sodium bismuthide (Na3Bi) (P-3c1, #165) / r2SCAN / lattice constant a: 9.404 Å / lattice constant c: 9.627 Å
CoPS (P21/c), (010) surface, 10.7 Å film / r2SCAN / electron affinity: 4.85 eV
TiSi3C4 (Cm, #8), (010) facet, 7.8 Å thin film / LDA / electron affinity: 4.06 eV
Co-Pt-Ni-Al compound CoPtNi3Al3 (Pm, #6), neutral vacant Al site (site 1 of 3), 24-atom simulation cell / HSE06 / density of states within about 0.4 eV of the Fermi level: 0.406 states/eV per atom
PbSe (P63/mmc), (10-10) surface, 14.6 Å film / r2SCAN / surface energy: 0.30 J/m²
La-Ag-Cu compound La8AgCu2 (C2/m, #12) / r2SCAN / shortest distance between two atoms: 2.833 Å
V-Ir compound V7Ir (I4/mmm, #139), Mn-for-vanadium substitution (site 2 of 3), substituted fraction x = 1/28 / PBEsol / density of states within about 0.4 eV of the Fermi level: 0.881 states/eV per atom
Pd5SnSi (palladium tin silicide) (P4/mmm, #123), neutral vacant Si site, relative to the pure elements, supercell of 28 atoms / r2SCAN / formation energy: 3.83 eV
scandium(III) selenide (Sc2Se3) (R-3m, #166), ultrathin sheet, number of layers: 2 / HSE06+D3 / calculated band gap: 2.29 eV [measured: bulk Sc2Se3 (Fddd): band gap = 2.13 eV]
Mn3Co4Si (manganese cobalt silicide) (I4/mmm, #139), Zn-for-Mn substitution (site 1 of 2), substituted fraction x = 1/12 / r2SCAN / density of states within about 0.4 eV of the Fermi level: 0.637 states/eV per atom / spin polarisation near the Fermi level: 41.50 % / net spin moment of the cell: 49.51 μB / largest spin moment on one atom: 3.223 μB
Hf3Zr3AuSb2 (hafnium zirconium gold antimonide) (P31m, #157), As-for-Sb substitution, substituted fraction x = 1/6 / r2SCAN / substitution energy: -0.56 eV
Zr3N2 (zirconium nitride) (Immm, #71) / PET-OMAD-S (machine-learned potential) / shear modulus (Hill average): 94.15 GPa / Young's modulus (Hill average): 240.3 GPa / Poisson's ratio (Hill average): 0.276 / longitudinal speed of sound in a polycrystal: 6.578 km/s / transverse speed of sound in a polycrystal: 3.659 km/s / elastic Debye temperature: 500.4 K
RuNi2Cu2 (R-3m) / PBEsol (remark: without LO-TO splitting) / highest zone-center phonon frequency: 277 cm⁻¹
Pd3PtS8 (palladium platinum sulfide) (C2/m, #12) / HSE06 (remark: doubtful: it includes the strain energy of another functional's geometry) / formation energy: -0.17 eV per atom
LiTiNO (Pmmn, #59), neutral vacant N site, 32-atom simulation cell / HSE06 / calculated widest gap near the Fermi level: 1.424 eV / calculated gap between filled and empty levels: 0.000 eV
Mg-La-Zn compound Mg8LaZn4 (C2/m, #12) / r2SCAN / density of states within about 0.4 eV of the Fermi level: 0.336 states/eV per atom